First-principles data

[HSE] CsRuP2O7 (C2, no. 5): calculated band gap = 2.54 eV
[r²SCAN] Sc4Ni3Rh (Pmmm, no. 47): field gradient Vzz (Rh) = 1.87 ×10²¹ V/m², field gradient's asymmetry (Rh) = 0.72
[r²SCAN] Ag2Al (Cm, no. 8): elastic constant (C11) = 170 GPa, elastic constant (C12) = 77.8 GPa, elastic constant (C13) = 85.6 GPa, elastic constant (C22) = 156 GPa, elastic constant (C23) = 82.8 GPa, elastic constant (C33) = 148 GPa
[r²SCAN] Sr3Pt2Zn3 (Cmcm, no. 63): permittivity at 633 nm (ε1) = -3.6, permittivity at 633 nm (ε2) = 12
[r2SCAN shifted to the HSE06 gap with spin–orbit coupling] LiBiCdF6 (P-31c, no. 163): refractive index at long wavelengths = 1.65, electronic permittivity = 2.74, refractive index at 589 nm = 1.68, birefringence at long wavelengths = 0.002, birefringence at 589 nm = 0.002, Abbe number = 34
[r2SCAN+rVV10] C9H7ClN2S2 (P21, no. 4): field gradient Vzz (Cl) = 36.3 ×10²¹ V/m², field gradient's asymmetry (Cl) = 0.08, quadrupole coupling size (Cl) = 71.8 MHz, highest NQR line (Cl) = 35.9 MHz
[r²SCAN] Ca2SnO2S2 (C2/m): bulk over shear modulus = 2.46, longitudinal sound speed = 5.13 km/s, transverse sound speed = 2.63 km/s, mean sound speed = 2.95 km/s, Debye temperature = 334 K, minimum lattice thermal conductivity = 0.84 W/(m K)
[HSE] RbCuMoCl6 (C2, no. 5): calculated least direct gap = 1.64 eV
[r2SCAN+rVV10] ZrCl (R-3m, no. 166) (remark: metallic, and in good metals electrons carry most of the heat): bulk over shear modulus = 2.41, longitudinal sound speed = 3.81 km/s, transverse sound speed = 1.97 km/s, mean sound speed = 2.21 km/s, Debye temperature = 232 K, minimum lattice thermal conductivity = 0.54 W/(m K)
[r²SCAN] ordered CuSe0.5S1.5 (Pm, no. 6): colour CIELAB (L*) = 47, colour CIELAB (a*) = 16, colour CIELAB (b*) = -14, colour CIELAB (C*) = 22
[r2SCAN+U] CuMg30TiO32 (P4/mmm, no. 123): electron density of states mass = 12 m_e, effective density of conduction states at 300 K = 1e+21 per cm³, distance to the next conduction band of its spin = 0.00 eV, distance to the conduction bottom of the other spin = 0.60 eV, hole density of states mass = 14 m_e, effective density of valence states at 300 K = 1.3e+21 per cm³
[r2SCAN+rVV10] C16H12N2O5Zn (P21, no. 4): elastic constant (C44) = 1.1 GPa, elastic constant (C55) = 17.2 GPa, elastic constant (C66) = 3.5 GPa, elastic constant (C15) = 4.1 GPa, elastic constant (C25) = -3.1 GPa, elastic constant (C35) = -2.4 GPa
[r²SCAN] LaPdSnGe (Cmcm, no. 63): field gradient Vzz (Ge) = -9.62 ×10²¹ V/m², field gradient's asymmetry (Ge) = 0.05, quadrupole coupling size (Ge) = 45.6 MHz, highest NQR line (Ge) = 7.60 MHz
[HSE] RbLi2CuSe2 (I4/mmm, no. 139): calculated band gap = 3.27 eV
[HSE] TlCdPuCl6 (P-31c, no. 163): calculated least direct gap = 3.63 eV
[r²SCAN] Y2PtGa (P4/mmm): interband ε2 (3 eV) = 11, interband ε2 (5 eV) = 8.5